Computed values

We ran r²SCAN on orthorhombic BaLaSi2(100) surface (#63) (terminated by BaLaSi2 over BaLaSi2) and found that its work function Φ is 3.05 eV.

We ran HSE06 on an O vacancy (V_O) in monoclinic YNbO4 (yttrium orthoniobate) (#12) (Wyckoff site 4i, x = 0.13, y = 0, z = 0.97) (remark: further charges may be stable; By its imaginary polar vibration the perfect crystal would distort at 0 K, and these numbers are for the undistorted form) and found that its (2+/0) defect level above the top of the valence band is 4.14 eV and its (2+/0) defect level below the bottom of the conduction band is 0.72 eV.

When a Mn dopant on a Mo site (Mn_Mo) in triclinic NdMoO4Br (#2) (Wyckoff site 2i, x = 0.23, y = 0.82, z = 0.13) is calculated with HSE06 (remark: 4f levels left out), the (0/1-) defect level above the top of the valence band is 0.43 eV, the (0/1-) defect level below the bottom of the conduction band is 2.64 eV, the (1-/2-) defect level above the top of the valence band is 2.21 eV and the (1-/2-) defect level below the bottom of the conduction band is 0.86 eV.

When ReO3-type scandium(III) fluoride(100) surface (terminated by a half-occupied layer of F over ScF2) is calculated with r²SCAN, the outward relaxation of surface F atoms relative to the slab center is 0.02 Å.

We ran r²SCAN on rhombohedral YSc3(BO3)4(11-23) surface (#155) (terminated by O over 2 O and B and, on the other side, terminated by O over 3 O) and found that its averaged surface energy E_surf is 1.11 J m-2, its E − E_VBM of occupied surface states is 0.87 eV, its offset of the empty surface band minimum below the bulk CBM is 0.39 eV and its mean tensile surface stress τ (in-plane average) is 1.0 N/m.

When the (001) surface of Ba2HfO4 (I4/mmm) (ending in O over Ba, from the bulk band edges) is calculated with r²SCAN, the electron affinity χ is 0.01 eV.

We ran r2SCAN+U on the (0001) surface of CoSnTeO6 (P-31c) (ending in half a plane of Co over 3 O) and found that its outward relaxation of surface Co atoms relative to the slab center is -0.80 Å.

We ran r²SCAN on tetragonal MgAl2(101) surface (#141) (terminated by Mg over Al, Mg and Al) and found that its work function Φ is 3.76 eV.